Simulation summary

According to r²SCAN, decohesion at a (001) layer of interstitial carbon atoms in MoSi₂ (molybdenum disilicide) (#139) (C11b-type structure, C coverage 2.44 nm⁻² (1 per 4 in-plane primitive cells), neutral supercell, cut across a 1.33 Å interplanar gap, both faces Si-terminated) has a normal traction T_n at rigid opening δ = 0.25 Å of 24.3 GPa, a normal traction T_n at rigid opening δ = 0.45 Å of 30.0 GPa, a normal traction T_n at rigid opening δ = 0.53 Å of 30.4 GPa, a normal traction T_n at rigid opening δ = 0.65 Å of 29.6 GPa, a normal traction T_n at rigid opening δ = 0.9 Å of 24.6 GPa and a normal traction T_n at rigid opening δ = 1.4 Å of 12.0 GPa. According to r²SCAN, cleavage through a sheet of B on Ga sites in the (10-10) plane of GaN (P63mc) (wurtzite structure, 1.51 B per nm² or 1 per 4 primitive cells of the plane, neutral cell, cut between atomic planes 1.84 Å apart, with Ga and N outermost on both sides) has a normal traction T_n at rigid opening δ = 0.25 Å of 33.3 GPa, a normal traction T_n at rigid opening δ = 0.45 Å of 38.2 GPa, a normal traction T_n at rigid opening δ = 0.65 Å of 35.8 GPa, a normal traction T_n at rigid opening δ = 0.9 Å of 28.8 GPa, a normal traction T_n at rigid opening δ = 1.4 Å of 15.0 GPa and a normal traction T_n at rigid opening δ = 2.2 Å of 4.38 GPa. At the r²SCAN level, decohesion between adjacent (210) planes in SrO (strontium oxide) (#225) (strontium and oxygen in the top layer of each fracture surface, split between planes spaced 1.15 Å apart) shows a normal traction T_n at rigid opening δ = 0.15 Å of 7.00 GPa, a normal traction T_n at rigid opening δ = 0.3 Å of 11.0 GPa, a normal traction T_n at rigid opening δ = 0.45 Å of 13.0 GPa, a normal traction T_n at rigid opening δ = 0.6 Å of 13.6 GPa, a normal traction T_n at rigid opening δ = 0.8 Å of 13.2 GPa and a normal traction T_n at rigid opening δ = 1.05 Å of 11.8 GPa. At the r²SCAN level, decohesion between adjacent (011) planes in TiSi₂ (titanium disilicide) (#63) (C49 structure, lattice parameters ordered a < c < b, corrugated separation plane with 0.40 Å interdigitation, Si on top on both faces) (remark: this cut was chosen for its relaxed work, and a flat one may break fewer bonds) shows a normal traction T_n at rigid opening δ = 0.15 Å of 16.7 GPa, a normal traction T_n at rigid opening δ = 0.3 Å of 27.0 GPa, a normal traction T_n at rigid opening δ = 0.45 Å of 32.4 GPa, a normal traction T_n at rigid opening δ = 0.6 Å of 33.7 GPa, a normal traction T_n at rigid opening δ = 0.8 Å of 29.0 GPa and a normal traction T_n at rigid opening δ = 1.05 Å of 17.9 GPa. At the r²SCAN level, cleavage on the (0001) plane of Re (P63/mmc) (cut between atomic planes 2.23 Å apart) (remark: in r2SCAN the structure is unstable, or nearly so, even before it's strained) shows a normal traction T_n at rigid opening δ = 1.05 Å of 31.9 GPa, a normal traction T_n at rigid opening δ = 1.4 Å of 21.3 GPa, a normal traction T_n at rigid opening δ = 1.9 Å of 11.1 GPa, a normal traction T_n at rigid opening δ = 2.6 Å of 3.95 GPa and a normal traction T_n at rigid opening δ = 3.6 Å of 0.84 GPa.